PtCuY₂Ba₂O₈ (space group Pnma, #62) by r2SCAN shifted to the HSE06 gap -> RI at 589 nm (along a) 2.21, refractive index for 589 nm light polarised parallel to the b-axis 2.25, refractive index along the c axis at 589 nm 2.28
ErBa₃Sb₃ (space group C2/c, #15) by r2SCAN+rVV10 shifted to the HSE06 gap -> n (λ = 589 nm, E at 10° to a) 3.61, refractive index for 589 nm light polarised parallel to the b-axis 3.87, refractive index n for 589 nm light polarised at 19° to the c axis 3.84